At the MACE-MPA-0 (machine-learned potential) level, VSn$_{3}$O$_{8}$ in Immm (remark: doubtful: the cell and its end members may not have kept one structure) shows a mixing enthalpy with respect to P42/mnm SnO$_{2}$ and P42/mnm VO$_{2}$ of 10.21 meV per atom. At the r2SCAN meta-GGA level, V$_{3}$SnO$_{8}$ in Immm (remark: doubtful: the cell and its end members may not have kept one structure) shows a mixing enthalpy with respect to P42/mnm SnO$_{2}$ and P42/mnm VO$_{2}$ of 41.31 meV per atom.